Q: What does GFN1-xTB (tight binding) give for GeSi11 (space group P-4m2) (+2.4% biaxial strain in the (001) plane) (remark: doubtful: the gap is so narrow that the bands may be inverted)?
A: The directionally averaged hole effective mass (harmonic mean) is 0.309 m_0.

Task: estimate the BLYP result for ordered Ge1.5Si1.5N4 (space group R3, No. 146) (remark: doubtful).
Answer: directionally averaged hole effective mass (harmonic mean) 1.587 m_0

Task: estimate the r²SCAN result for CuAlCl4 (space group P2/m) (+1.2% uniaxial strain along [100]) (remark: doubtful).
Answer: directionally averaged hole effective mass (harmonic mean) 5.032 m_0

Task: estimate the GGA-PBEsol result for GaBN2 (space group P3m1, No. 156).
Answer: directionally averaged hole effective mass (harmonic mean) 0.710 m_0, G_Hill 138.4 GPa, E_VRH 349.6 GPa, C11 400.4 GPa and C12 163.2 GPa

Task: estimate the PBEsol+D3(BJ) result for NaAsSe2 (space group R-3m, No. 166) (remark: doubtful).
Answer: directionally averaged hole effective mass (harmonic mean) 0.771 m_0

Q: What does GGA-PBE give for Sr2AgInO4 (space group P4/mmm) (remark: doubtful)?
A: The directionally averaged hole effective mass (harmonic mean) is 0.640 m_0.

Task: estimate the GGA-PBE result for ordered Ge0.5Si0.5O2 (space group P2_1, No. 4).
Answer: directionally averaged hole effective mass (harmonic mean) 2.835 m_0

Task: estimate the rSCAN result for PbZrBa2O6 (space group P4/mmm, No. 123) (+2.4% biaxial strain in the (001) plane, other dimensions held) (remark: doubtful).
Answer: directionally averaged hole effective mass (harmonic mean) 1.574 m_0

Task: estimate the GGA-PBEsol result for GaInS3 (space group R3c, No. 161).
Answer: directionally averaged hole effective mass (harmonic mean) 0.611 m_0, G_Hill 24.40 GPa, E_VRH 66.63 GPa, C11 135.6 GPa and C12 79.38 GPa

Task: estimate the PBE+D3 result for Ga2SeS (space group P63mc).
Answer: directionally averaged hole effective mass (harmonic mean) 0.307 m_0

Task: estimate the PBE+D3(BJ) result for B3Al2Sb5 (space group C2, No. 5).
Answer: directionally averaged hole effective mass (harmonic mean) 0.177 m_0

Q: What does LDA give for Ga3P2As (space group P3m1)?
A: The directionally averaged hole effective mass (harmonic mean) is 0.157 m_0.

Q: What does LDA give for ordered PbHf0.5Ti0.5O3 (space group P4mm, No. 99)?
A: The directionally averaged hole effective mass (harmonic mean) is 0.484 m_0.

Q: What does mBJ give for MgAl2HfO6 (space group P4/mmm) (at 6 GPa)?
A: The directionally averaged hole effective mass (harmonic mean) is 1.874 m_0.

Task: estimate the GGA-PBE result for BaCaHf2O6 (space group P4/mmm) (remark: doubtful).
Answer: directionally averaged hole effective mass (harmonic mean) 1.248 m_0

Q: What does GGA-PBE give for ordered Mg0.4Zn0.6O (space group C2/m, No. 12) (+1.5% shear strain between [010] and [100]) (remark: doubtful)?
A: The directionally averaged hole effective mass (harmonic mean) is 1.095 m_0.

Task: estimate the GGA-PBEsol result for ordered InGa0.5Al0.5O3 (space group P-6m2, No. 187) (-0.75% biaxial strain in the (0001) plane) (remark: doubtful).
Answer: directionally averaged hole effective mass (harmonic mean) 1.975 m_0

Task: estimate the GGA-PBEsol result for Ag3ClBr2 (space group P-6m2) (remark: doubtful).
Answer: directionally averaged hole effective mass (harmonic mean) 0.920 m_0

Q: What does GGA-PBEsol give for Ge5SiN8 (space group Pm) (remark: doubtful)?
A: The directionally averaged hole effective mass (harmonic mean) is 7.010 m_0.

Task: estimate the GGA-PBE result for Ge3SiO8 (space group C2).
Answer: directionally averaged hole effective mass (harmonic mean) 2.946 m_0

Q: What does r²SCAN give for α-quartz silica (space group P3_121, No. 152) (remark: doubtful)?
A: The directionally averaged hole effective mass (harmonic mean) is 3.485 m_0.

Task: estimate the PBE+D3 result for AuI (gold(I) iodide) (space group P4_2/ncm, No. 138).
Answer: directionally averaged hole effective mass (harmonic mean) 0.560 m_0

Task: estimate the PBE+D3(BJ) result for In2Si2O7 (indium disilicate) (space group C2/m, No. 12) (+0.75% biaxial strain in the (100) plane) (remark: doubtful).
Answer: directionally averaged hole effective mass (harmonic mean) 2.081 m_0

Q: What does GGA-PBE give for trigonal rubidium hexafluorogermanate (remark: doubtful)?
A: The directionally averaged hole effective mass (harmonic mean) is 8.909 m_0.

Task: estimate the PBE+U result for KLaTi2O6 (space group Amm2) (+3.6% shear strain between [001] and [100]).
Answer: directionally averaged hole effective mass (harmonic mean) 1.287 m_0

Task: estimate the GGA-PBEsol result for Pb2RbCl5 (space group I4/mcm, No. 140) (at 3 GPa).
Answer: directionally averaged hole effective mass (harmonic mean) 1.489 m_0

Task: estimate the GGA-PBE result for ordered Zr0.5Ti0.5O2 (space group I-4m2, No. 119) (-1% biaxial strain in the (001) plane).
Answer: directionally averaged hole effective mass (harmonic mean) 3.332 m_0, ΔE vs. the undeformed cell 1.946 meV/atom and average in-plane normal stress (+ tensile, − compressive) -2.345 GPa

Task: estimate the r2SCAN+rVV10 result for YSc4N5 (space group Immm, No. 71).
Answer: directionally averaged hole effective mass (harmonic mean) 0.358 m_0

Task: estimate the LDA result for Ta2SrBa3O9 (space group P-3m1, No. 164) (-1.5% biaxial strain in the (0001) plane).
Answer: directionally averaged hole effective mass (harmonic mean) 1.397 m_0, ΔE vs. the undeformed cell 3.985 meV/atom and average in-plane normal stress (+ tensile, − compressive) -2.891 GPa

Task: estimate the PBE+D3(BJ) result for calcite lutetium borate (+2% biaxial strain in the (0001) plane).
Answer: directionally averaged hole effective mass (harmonic mean) 1.359 m_0, ΔE vs. the undeformed cell 7.832 meV/atom and average in-plane normal stress (+ tensile, − compressive) 5.428 GPa

Q: What does r2SCAN+D4 give for BiBaS2F (space group P4/nmm, No. 129)?
A: The directionally averaged hole effective mass (harmonic mean) is 0.647 m_0.

Q: What does GGA-PBEsol give for ordered Hf0.25Zr0.25Ti0.5O2 (space group C222, No. 21) (-0.8% uniaxial strain along [001]) (remark: doubtful)?
A: The directionally averaged hole effective mass (harmonic mean) is 2.588 m_0.